Computed values

crystal	space group	functional	average QTAIM atomic volume of Rb [Å^3]	average QTAIM atomic volume of K [Å^3]	average QTAIM atomic volume of U [Å^3]	average QTAIM atomic volume of O [Å^3]
Rb2KU2O7	Cmcm	r2SCAN+U	26.1	18.2	14.8	15.9